Calculated properties

## S4Sn3Te4Ti in No. 160, (0001) in-plane biaxial strain of -2.4%, no out-of-plane cell relaxation
DFT (PBEsol) results
density of states N(E) averaged over approximately E_F ± 0.4 eV: 0.433 states/eV per atom
strain energy: 5.997 meV per atom
average in-plane stress (tensile positive): -1.286 GPa

## Au3CuSn4 in No. 51, [001] axis strained uniaxially by +3%
DFT (PBEsol) results
density of states N(E) averaged over approximately E_F ± 0.4 eV: 0.368 states/eV per atom